compound  symmetry  case  theory  remark  result
tetragonal Ga$_{4}$AlAs$_{5}$  I$\bar{4}$m2  -  GGA-PBEsol  -  directional harmonic mean hole mass ⟨1/m$_{h}$*⟩⁻¹ 0.069 m_e
trigonal In$_{3}$GaSe$_{2}$S$_{2}$  P3m1  under biaxial strain of -2.4% in the (0001) plane  LDA  -  directional harmonic mean hole mass ⟨1/m$_{h}$*⟩⁻¹ 0.271 m_e
trigonal InGa$_{5}$P$_{3}$As$_{3}$  P3m1  under 4.5 GPa  GGA-PBEsol  -  directional harmonic mean hole mass ⟨1/m$_{h}$*⟩⁻¹ 0.145 m_e
GeSi3O8  P2/m  -  r²SCAN  -  directional harmonic mean hole mass ⟨1/m$_{h}$*⟩⁻¹ 1.259 m_e
orthorhombic CaSrTi$_{2}$O$_{6}$  Amm2  -  mBJ  -  directional harmonic mean hole mass ⟨1/m$_{h}$*⟩⁻¹ 1.429 m_e
rhombohedral Mg$_{2}$GeSiO$_{6}$  R3  -  GGA-PBE  -  directional harmonic mean hole mass ⟨1/m$_{h}$*⟩⁻¹ 2.259 m_e
Sn3PtS8  R-3m  -  GGA-PBEsol  -  directional harmonic mean hole mass ⟨1/m$_{h}$*⟩⁻¹ 1.164 m_e; G$_{H}$ 28.41 GPa; Young's modulus E in the Hill approximation 69.75 GPa; C11 77.95 GPa; C12 21.82 GPa
monoclinic Mg$_{2}$Zn$_{5}$O$_{7}$  Cm  under biaxial strain of +2.4% in the (001) plane  GGA-PBEsol  -  directional harmonic mean hole mass ⟨1/m$_{h}$*⟩⁻¹ 0.654 m_e; strain-induced change in total energy 9.291 meV per atom; half-trace of the in-plane stress tensor (compression negative) 5.395 GPa
orthorhombic WSe$_{3}$  Pbca  -  GGA-PBE  -  directional harmonic mean hole mass ⟨1/m$_{h}$*⟩⁻¹ 0.684 m_e; maximum phonon frequency at Γ (simulation cell) 346.7 cm⁻¹
Ti2CO6  C222  -  PBE+U  doubtful  directional harmonic mean hole mass ⟨1/m$_{h}$*⟩⁻¹ 2.165 m_e
orthorhombic TlAsI$_{4}$  Cmmm  -  GGA-PBEsol  doubtful: the gap is so narrow that the bands may be inverted  directional harmonic mean hole mass ⟨1/m$_{h}$*⟩⁻¹ 0.264 m_e
ilmenite CdTiO$_{3}$  -  -  LDA  doubtful  directional harmonic mean hole mass ⟨1/m$_{h}$*⟩⁻¹ 1.377 m_e